First-principles data

We ran r²SCAN on orthorhombic Sc₂CoIrGa₄ in Amm2, #38 and found that its size of the spin moment per cobalt atom with spin-orbit interaction included is 0.65 μB.
We ran r²SCAN on rhombohedral Eu₂RhIr₃ in R3̄m, #166 and found that its size of the spin moment per europium atom with spin-orbit interaction included is 6.65 μB, its size of the spin moment per rhodium atom with spin-orbit interaction included is 0.22 μB, its size of the spin moment per iridium atom with spin-orbit interaction included is 0.35 μB and its total spin magnetization with SOC is 12.54 μB per formula unit.
We ran r²SCAN on tetragonal TiTa₂Mo in P4/mmm, #123 and found that its size of the spin moment per titanium atom with spin-orbit interaction included is 0.52 μB.
When TaNb(PO4)3 in R3c is calculated with r²SCAN, the size of the spin moment per niobium atom with spin-orbit interaction included is 0.47 μB and the total spin magnetization with SOC is 0.99 μB per formula unit.
We ran r2SCAN+rVV10 on rhombohedral RbUSeS in R3m, #160 and found that its size of the spin moment per uranium atom with spin-orbit interaction included is 2.43 μB and its total spin magnetization with SOC is 2.89 μB per formula unit.
When AgNiAuO4 in Imma is calculated with r2SCAN+U, the size of the spin moment per nickel atom with spin-orbit interaction included is 1.62 μB and the total spin magnetization with SOC is 1.71 μB per formula unit.
When tetragonal V₄WFe₅ in P4/mmm, #123 is calculated with r²SCAN, the size of the spin moment per iron atom with spin-orbit interaction included is 2.44 μB and the total spin magnetization with SOC is 5.50 μB per formula unit.
When tetragonal U₂Tc₃Si₅ in P4/mnc, #128 is calculated with r²SCAN, the size of the spin moment per uranium atom with spin-orbit interaction included is 1.84 μB.
We ran r2SCAN+U on rhombohedral RaMnF₆ in R3̄m, #166 and found that its size of the spin moment per manganese atom with spin-orbit interaction included is 2.50 μB and its total spin magnetization with SOC is 3.00 μB per formula unit.
When orthorhombic Ni₅Pt₆Ga in Cmmm, #65 is calculated with r²SCAN, the size of the spin moment per platinum atom with spin-orbit interaction included is 0.29 μB and the total spin magnetization with SOC is 6.04 μB per formula unit.
When tetragonal BiMnO₄ in I4₁/a, #88 is calculated with r2SCAN+U, the size of the spin moment per manganese atom with spin-orbit interaction included is 1.59 μB.
When MgUF5 in C2/c is calculated with r2SCAN+U, the size of the spin moment per uranium atom with spin-orbit interaction included is 2.34 μB and the total spin magnetization with SOC is 2.90 μB per formula unit.